Calculated properties

When Na10K11Cl21 (C2/m) is calculated with r2SCAN+rVV10, the formation energy per atom is -2.18 eV/atom. When NiPt2Cu (P4/mmm) is calculated with DFT (r2SCAN), the formation energy per atom is -0.14 eV/atom.